Simulation summary

formula, symmetry, system, method, result
hexagonal LaRhGe (lanthanum rhodium germanide), "P6̄m2, #187", -, HISS+SOC, electronic DOS in a window of about ±0.2 eV centered on the Fermi energy 0.663 states/eV per atom; Fermi-surface average of vF 4.852 10⁵ m/s
monoclinic intermetallic Hg₂Pd₃, "C2/m, #12", constrained to the Hg₂Ag₃ lattice, BEEF-vdW, electronic DOS in a window of about ±0.2 eV centered on the Fermi energy 0.489 states/eV per atom
tetragonal CaCuPtSi₂ (calcium copper platinum silicide), "I4̄m2, #119", "biaxially strained by +2.4% in the (001) plane, cell otherwise fixed", r²SCAN+SOC, electronic DOS in a window of about ±0.2 eV centered on the Fermi energy 0.419 states/eV per atom; E_strained − E_unstrained 14.13 meV per atom; mean in-plane normal stress in the tension-positive convention 5.345 GPa
tetragonal intermetallic Mo₂IrRh, "P4/mmm, #123", biaxially strained by +0.8% in the (001) plane, HSE, electronic DOS in a window of about ±0.2 eV centered on the Fermi energy 0.393 states/eV per atom; Fermi-surface average of vF 8.745 10⁵ m/s; E_strained − E_unstrained 3.648 meV per atom; mean in-plane normal stress in the tension-positive convention 4.890 GPa